First-principles data

Ti-alloyed polar Pca2₁ Hf0.5Zr0.5O2 with Ti on 25% of cation sites, at zero stress, one Hf12Zr12Ti8O64 SQS realization, spatially uniform switching, roles of polar and spacer layers exchanged; r²SCAN+rVV10 (remark: this method missed its lab check; real films switch at far lower fields); Ec,int from the path's maximum slope, forward direction 3.8 MV/cm; Ec,int from the path's maximum slope, backward direction 6.8 MV/cm